Simulation summary

a free-standing (100) film of 6 cation layers cut from monoclinic (P21/c) HfO2, with 1 × (O replaced by NH) on each face per 27 Å² cell; one-shot HSE06 on r2SCAN+rVV10 orbitals and geometries (remark: this method missed its lab check; sensitive to the arrangement of H; the k-mesh can miss a band edge); mean bulk-based ionization potential (IP) of the top and bottom surfaces 7.09 eV
the reaction SiHI* → SiH* + I* on Si-terminated TaSi2(10-12); optB88-vdW//rev-vdW-DF2 (remark: the same calculation in rev-vdW-DF2 missed its lab check); ETS − EIS, with the adsorbed reactant as initial state 0.39 eV
C in Fd3̄m, Cᵢ-Hᵢ pair, charge 0, spin 1/2, about Cs symmetry, nucleus: H with 1 C at 1.01 Å, part of the defect, 1.8 Å from the atom with the most spin; DFT-HSE06; isotropic component of the ¹H hyperfine tensor 4.31 MHz; electron–nuclear dipolar coupling A_dip of ¹H (A∥ = A_iso + 2A_dip) 6.11 MHz; site spin magnetisation (Voronoi-cell integration) 0.002 electrons; atomic s spin population ρs (PAW sphere) 0.001 electrons
amorphous InGaZnO4 of low density (5.53 g/cm³), O atom (bonded to 1 Ga and 3 Zn; 3.59 Å from the defect) at an O vacancy (charge +2; the missing O was bonded to 2 In and 1 Ga; nearest metals In at 2.1 Å, In at 2.5 Å, Ga at 2.6 Å, Ga at 3.2 Å and Zn at 3.6 Å); LAK on r2SCAN geometries (remark: such values missed their lab check; a learned potential made the glass; includes a lasting rearrangement of the glass); oxygen-17 quadrupolar coupling C_Q 2.47 MHz
amorphous TiO2 with 4.1 OH per nm², H2O adsorbed on a full inhibitor layer of acetylacetone (enol) (bound by Hacac + OH* → C5H7O2* + H2O; 2.0 per nm²), 1.46 nm² cell; rev-vdW-DF2//r2SCAN+rVV10 (remark: r2SCAN+rVV10 missed its lab check on layers' densities and losses; one patch of a glass that a learned potential made); energy of molecular adsorption, with negative values meaning bound -0.64 eV
gaseous NbO(NH2)3; PBE0-D3(BJ); Nb-O internuclear separation (center-ligand) 1.689 Å; Nb-N internuclear separation (center-ligand) 1.987 Å; q_IAO of the central Nb 1.59 e; q(Nb) of the central atom from Bader analysis 2.57 e
tBuNH2 adsorbed on Si(100)-(2×1), with one H on each dimer atom, adsorbed as the whole molecule, 0.85 per square nanometre; ωB97M-V//r2SCAN+rVV10 (remark: not checked against measurements); adsorption energy, negative when adsorption is favourable -0.39 eV
ScI₃* on ScSi(010) (Sc/Si termination, cell with c < a < b); optB88-vdW//rev-vdW-DF2 (remark: the same calculation in rev-vdW-DF2 missed its lab check on binding energies); adsorption Gibbs free energy ΔG_ads(T, p) at T = 200 °C and p = 10 Pa, harmonic approximation -2.92 eV; adsorption Gibbs free energy ΔG_ads(T, p) at T = 300 °C and p = 10 Pa, harmonic approximation -2.64 eV; adsorption Gibbs free energy ΔG_ads(T, p) at T = 400 °C and p = 10 Pa, harmonic approximation -2.36 eV
non-crystalline In-Zn oxide of metal composition In:Zn = 5:1, O atom (of a hydroxyl; neighbours Zn at 2.03 Å (which has 5 O), In at 2.15 Å (5 O), In at 2.30 Å (6 O); H at 0.966 Å; 0.97 Å from the defect) at an O vacancy holding two H (charge +2; as one H on metal and a hydroxyl; the missing O was bonded to 4 In and 1 Zn; nearest metals Zn at 2.0 Å, In at 2.3 Å, In at 2.6 Å, In at 2.7 Å and In at 2.8 Å); DFT-r2SCAN (remark: such values missed their lab check; a learned potential made the glass); oxygen-17 quadrupolar coupling C_Q -6.18 MHz; electric-field-gradient (EFG) asymmetry η 0.40
the gas-phase oxidative addition IrCp(CO) + CH3OH → IrH(CH3O)Cp(CO); ωB97X-D3(BJ); reaction entropy ΔSr (298 K, 1 bar) -184.1 J/(mol K); ΣZPE(products) − ΣZPE(reactants) 1.5 kJ mol⁻¹
the gas-phase reaction BCl2(acac) → BCl2 + acac, acac: acetylacetonato; CCSD(T)//PBE0-D3(BJ) (remark: not checked against measurements); bond dissociation enthalpy, ΔH_298 554.9 kJ mol⁻¹
tetragonal P42/nmc ZrO₂ with Sc substituting 12.5% of the cation sites and charge-compensating vacancies on 3.12% of the O sites, zero stress, one Zr₂₈Sc₄O₆₂ special quasirandom structure (SQS); r2SCAN+rVV10; mean BEC of Sc 3.96 e; mean BEC of Zr 5.40 e; mean BEC of O -2.70 e